Calculated properties

When Cd substituting for Zr in Co2ZrSi2 (I4/mmm) (1 in 5) is calculated with DFT (LDA), the density of states within about 0.4 eV of the Fermi level is 0.578 states/eV per atom. When Ti3Ta3C4Si2 (P-3m1) is calculated with r2SCAN+SOC, the density of states within about 0.4 eV of the Fermi level is 0.328 states/eV per atom. When a phosphorus dopant on a sulfur site (PS) in PtTiSTe₃ (No. 156) (substitution level 1/4) is calculated with DFT-r2SCAN, the density of states within about 0.4 eV of the Fermi level is 0.364 states/eV per atom, the net spin moment of the cell is 0.000 μB and the largest spin moment on one atom is 0.000 μB. We ran DFT-PBEsol on a neutral tellurium-on-titanium antisite defect (TeTi) in TiCuTlTe₃ (No. 2) (simulation box of 36 atoms) and found that its density of states within about 0.4 eV of the Fermi level is 0.342 states/eV per atom. We ran HSEsol on La6SbBi5 (C2/m) and found that its density of states within about 0.4 eV of the Fermi level is 0.116 states/eV per atom. When a neutral molybdenum-on-gallium antisite defect (MoGa) (10-fold site) in Ga₅MoSc₂ (No. 107) (simulation box of 32 atoms) is calculated with N12, the density of states within about 0.4 eV of the Fermi level is 0.447 states/eV per atom. We ran DFT-HSE06 on an arsenic dopant on a sulfur site (AsS) in a sheet of niobium disulfide (substitution level 1/24) and found that its density of states within about 0.4 eV of the Fermi level is 0.232 states/eV per atom. When a neutral silicon-on-nickel antisite defect (SiNi) (13-fold site) in dinickel silicide (No. 59) (simulation box of 36 atoms) is calculated with SOGGA11, the density of states within about 0.4 eV of the Fermi level is 0.400 states/eV per atom. We ran HISS on AgCuPd₂La₂Ca₂ (No. 8) and found that its density of states within about 0.4 eV of the Fermi level is 0.550 states/eV per atom. When a neutral Ti vacancy (8-fold site) in Ti3Mo2Si3 (Amm2) (32-atom cell) is calculated with N12, the density of states within about 0.4 eV of the Fermi level is 0.796 states/eV per atom. When neutral interstitial bismuth (Biᵢ) in BiZrSc (No. 139) (simulation box of 30 atoms) is calculated with DFT (LDA), the density of states within about 0.4 eV of the Fermi level is 0.820 states/eV per atom. We ran DFT-r2SCAN on neutral nitrogen in an interstitial position (Nᵢ) in TiZrCSe (No. 187) (simulation box of 32 atoms) and found that its density of states within about 0.4 eV of the Fermi level is 0.304 states/eV per atom. We ran mBEEF on a neutral Mn vacancy in Nb2Mn3Ge (R-3m) (24-atom cell) and found that its density of states within about 0.4 eV of the Fermi level is 0.912 states/eV per atom, its spin polarisation near the Fermi level is -7.99 % and its largest spin moment on one atom is 2.834 μB. When an arsenic dopant on a phosphorus site (AsP) (6-fold site) in Co₅LaP₃ (No. 63) (substitution level 1/12) is calculated with BLYP, the density of states within about 0.4 eV of the Fermi level is 0.750 states/eV per atom. When a hafnium dopant on a zirconium site (HfZr) in Zr₂YN₃ (No. 164) (substitution level 1/8) is calculated with DFT-r2SCAN, the density of states within about 0.4 eV of the Fermi level is 0.276 states/eV per atom. When InCu₂Pd (No. 123) is calculated with r2SCAN+D3(BJ)-ATM, the density of states within about 0.4 eV of the Fermi level is 0.347 states/eV per atom. We ran DFT-r2SCAN on a carbon dopant on a boron site (CB) (3-fold site) in Fe₂CrMgB₄ (No. 47) (substitution level 1/16) (remark: doubtful: the cells may be in different spin or electronic states, so their differences needn't come from the stated change) and found that its density of states within about 0.4 eV of the Fermi level is 0.296 states/eV per atom, its spin polarisation near the Fermi level is -31.60 % and its net spin moment of the cell is 8.304 μB. When an arsenic dopant on a nitrogen site (AsN) in delta′-niobium nitride (No. 194) (substitution level 1/18) is calculated with DFT-PBEsol, the density of states within about 0.4 eV of the Fermi level is 0.243 states/eV per atom. When AlPt₅Mg₄ (No. 123) is calculated with HISS, the density of states within about 0.4 eV of the Fermi level is 0.193 states/eV per atom. When ordered TiVGe₀.₅Si₀.₅ (No. 99) is calculated with DFT-r2SCAN, the density of states within about 0.4 eV of the Fermi level is 0.553 states/eV per atom. We ran vdW-DF3-opt2 on tantalum disilicide (No. 153) and found that its density of states within about 0.4 eV of the Fermi level is 0.301 states/eV per atom. We ran DFT-HSE06 on a neutral Ru-on-Ti antisite (site 3 of 4) in Ti4TaRu3Cu2 (Cm) (30-atom cell) and found that its density of states within about 0.4 eV of the Fermi level is 0.422 states/eV per atom. We ran HSEsol on an oxygen dopant on a nitrogen site (ON) in Zr₄YN₄ (No. 87) (substitution level 1/16) and found that its density of states within about 0.4 eV of the Fermi level is 0.295 states/eV per atom. We ran DFT-r2SCAN on Ga₂Cu₄MnHf (No. 123) and found that its density of states within about 0.4 eV of the Fermi level is 0.283 states/eV per atom, its spin polarisation near the Fermi level is 8.28 % and its largest spin moment on one atom is 3.951 μB. When Ga substituting for Ru in RuB2 (Pmmn) (1 in 8) is calculated with r2SCAN-L, the density of states within about 0.4 eV of the Fermi level is 0.287 states/eV per atom. When a gold dopant on a silver site (AuAg) (next to 1 Ag and 11 Pt) in Ag₃Pt₁₃ (No. 38) (substitution level 1/6) is calculated with DFT-PBEsol, the density of states within about 0.4 eV of the Fermi level is 1.241 states/eV per atom. When Ga₉Au₁₀Zn₂Sb₉ (No. 157) (two dopants in close proximity) is calculated with DFT-r2SCAN, the density of states within about 0.4 eV of the Fermi level is 0.344 states/eV per atom. We ran optPBE-vdW on a neutral platinum-site vacancy (VPt) (site 1 of 4) in SnPt₉Mg₂ (No. 123) (simulation box of 24 atoms) and found that its density of states within about 0.4 eV of the Fermi level is 0.736 states/eV per atom. We ran DFT-PBEsol on Chevrel phase Mo₆CaS₈ and found that its density of states within about 0.4 eV of the Fermi level is 0.517 states/eV per atom. We ran rMS-RPBEl on LiAg3Ru2O6 (C2/m) and found that its density of states within about 0.4 eV of the Fermi level is 0.256 states/eV per atom, its spin polarisation near the Fermi level is -84.54 % and its largest spin moment on one atom is 1.485 μB. When a gadolinium dopant on an yttrium site (GdY) (12-fold site) in Cu₄Y₃Si₄ (No. 12) (substitution level 1/9) is calculated with DFT-r2SCAN, the density of states within about 0.4 eV of the Fermi level is 0.225 states/eV per atom, the spin polarisation near the Fermi level is -1.29 %, the net spin moment of the cell is 7.069 μB and the largest spin moment on one atom is 7.108 μB. We ran DFT-r2SCAN on a platinum dopant on a nickel site (PtNi) in Al₅NiIrRu₃ (No. 99) (substitution level 1/4) and found that its density of states within about 0.4 eV of the Fermi level is 0.459 states/eV per atom.